Simulation summary

Formula	Symmetry	Theory	Result
Rh3GeBi2	Cmc21	r2SCAN	imaginary part of the dielectric constant due to interband transitions at 3 eV 16; imaginary part of the dielectric constant due to interband transitions at 5 eV 9.7
rhombohedral NaZr₂(PO₄)₃	R3̄c	r2SCAN	m*_DOS (electrons) 9.8 m₀; effective density of states for electrons at T = 300 K 7.7e+20 cm⁻³; CB1–CB2 separation 0.00 eV; m_h* 2.2 m₀; density of states effective mass of holes 2.5 m₀; effective density of states in the valence band at 300 K 1e+20 cm⁻³